Simulation summary

DFT-r2SCAN run on a-InGaZnO (In:Ga:Zn = 2:1:3), Ga atom (with a share of the trapped electrons; neighbours O at 1.88, 1.93 and 1.96 Å; nearest metal Zn at 2.65 Å; 1.74 Å from the defect) at an O vacancy holding one H (charge -1; as H on metal; the missing O was bonded to 1 In, 1 Ga and 1 Zn; nearest metals Zn at 1.7 Å, Ga at 1.7 Å, In at 2.3 Å, In at 2.8 Å and Zn at 3.2 Å) (remark: not checked against measurements; a learned potential made the glass; it may ionize in a larger cell; metals trap two of the electrons, and in HSE06 such forms are almost never as stable as charge +1; without the cell's charged background, about 0.2 eV higher per unit of positive charge; with the core hole its sign may differ) finished: initial-state Ga 1s binding-energy shift (relative to its element's mean in the defect-free film) = -0.10 eV, initial-state Ga 1s binding-energy shift (relative to the same atom without the defect) = 0.04 eV
DFT-r2SCAN run on amorphous GaZnO_x (Ga/Zn = 2/1), Ga atom (with a share of the trapped electrons; neighbours O at 1.84, 1.91 and 1.95 Å; nearest metal Ga at 2.52 Å; 1.59 Å from the defect) at an O vacancy (charge 0; the missing O was bonded to 2 Ga and 1 Zn; nearest metals Ga at 1.5 Å, Ga at 1.6 Å, Zn at 2.4 Å, Zn at 3.1 Å and Ga at 3.2 Å) (remark: not checked against measurements; a learned potential made the glass; with the core hole its sign may differ) finished: initial-state Ga 1s binding-energy shift (relative to its element's mean in the defect-free film) = -0.04 eV, initial-state Ga 1s binding-energy shift (relative to the same atom without the defect) = 0.05 eV